Simulation summary

compound & functional & radius of the largest empty sphere, measured to the nearest atom center [Å] \\
\hline
the Σ83 (735)[11-2] symmetric tilt grain boundary in fcc Au & DFT-r2SCAN & 2.37 \\
Σ13 (52-70)[0001] symmetric tilt grain boundary in hcp Ru & DFT-r2SCAN & 2.20 \\